DFT results

At the HSE06 level, a (110) slab of TiHfSe₄ (Imma) (12.9 Å slab) shows a calculated Eg (direct) of 0.669 eV.

According to r2SCAN+rVV10, a (010) slab of Sc₂Sr₂O₅ (C2/m) (6.2 Å slab) has a calculated Eg (direct) of 3.251 eV.

According to HSE06, strontium hexafluorotitanate (SrTiF₆) (R3̄m) has a calculated Eg (direct) of 6.825 eV.

At the LDA (VWN) level, a two-dimensional structure of arsenic triselenide (As₂Se₃) (P3̄m1) (number of layers: 3) shows a calculated Eg (direct) of 0.648 eV. In the lab, bulk As2Se3 (phase not stated) shows a smallest direct gap of 2.0 eV (single crystal, 300 K, optical absorption).